Compound & Case & Method & Remark & log10[k(250 °C)/s⁻¹] for the adsorbed precursor state reacting \\
\hline
amorphous Si3N4 with 4.3 NH2 and 4.3 NH per nm² & reaction [C2H3O2]* + Hf(MeCp)2Me(OMe) → Me* + [C2H3O2]Hf(MeCp)2(OMe) (Hf(MeCp)2Me(OMe) = methoxo(methyl)bis(methylcyclopentadienyl)hafnium) at a full inhibitor layer of acetic acid (bound by AcOH + NH2* → C2H3O2* + NH3; 4.3 per nm²), less one molecule per cell,, 1.16 nm² cell, gas at 10 Pa & transition-state theory on ωB97M-V//r2SCAN+rVV10 & not checked against measurements; an unconfirmed saddle; its edge-sharing tetrahedra may be unusually reactive; one patch of a glass that a learned potential made; the slab has a lower form; with estimated vibrations & -12.4 \\